First-principles data

At the r²SCANh level, CaAl2Ge2 (P-3m1) shows a net moment of 0.00 μB/atom.
At the r2SCAN level, Tc₂TaZr (Fm-3m, No. 225) shows a net moment of 0.00 μB/atom.
At the r2SCAN level, TaIn₂₄As₇O₅₆ (C2, No. 5) shows a net moment of 0.00 μB/atom.
At the r2SCAN level, Pd₅MgSb (P4/mmm, No. 123) shows a net moment of 0.00 μB/atom.
According to HSE06, LaTmCu2W4O16 (P1) (remark: 4f moments left out) has a net moment of 0.00 μB/atom.
According to HSE06, SnBeAg₂S₄ (I-4, No. 82) has a net moment of 0.00 μB/atom.
According to r2SCAN, GeSi₂As₃ (C2/m, No. 12) has a net moment of 0.00 μB/atom.
At the r²SCAN+rVV10 level, Ba7TiN6 (Pbcn) shows a net moment of 0.00 μB/atom.
At the r2SCAN level, Y3MgZn4 (P4/mmm) shows a net moment of 0.00 μB/atom.
At the r²SCAN+rVV10 level, CdPb₂O₂I₂ (C2/m, No. 12) shows a net moment of 0.00 μB/atom.
At the r2SCAN level, Sr4Ga6O12Te (I-43m) shows a net moment of 0.00 μB/atom.
According to r²SCAN+D4, Zr₅As₂Te₄ (C2/m, No. 12) (remark: the magnetic order is undecided) has a net moment of 0.04 μB/atom.
At the HSE06 level, Cu2ZnSiS4 (Pmn21) shows a net moment of 0.00 μB/atom.
According to r2SCAN, Cu₃PdMg₂ (R-3m, No. 166) has a net moment of 0.00 μB/atom.
According to r2SCAN, Ni₃Gd₄C₅ (C2/m, No. 12) has a net moment of 0.00 μB/atom.
At the r2SCAN level, Ga₂CoZr (I4mm, No. 107) (remark: the magnetic order is undecided) shows a net moment of 0.00 μB/atom.
At the HSE06 level, double perovskite barium indium niobate shows a net moment of 0.00 μB/atom.
At the HSE06 level, AlInP₂ (P-4m2, No. 115) shows a net moment of 0.00 μB/atom.
According to r2SCAN, YNb3O9 (C2/c) has a net moment of 0.00 μB/atom.
At the r2SCAN level, Al₉As₈N (P1, No. 1) shows a net moment of 0.00 μB/atom.
At the r2SCAN level, Au₃Cu (I4/mmm, No. 139) shows a net moment of 0.00 μB/atom.
According to HSE06, BeCdTe₂ (Pna2₁, No. 33) has a net moment of 0.00 μB/atom.
According to r2SCAN, AlCu₁₆Y₂ (R3m, No. 160) has a net moment of 0.00 μB/atom.
At the PBE0 level, MnBa₁₅O₄F₂₄ (Cm, No. 8) (remark: the magnetic order is undecided) shows a net moment of 0.11 μB/atom.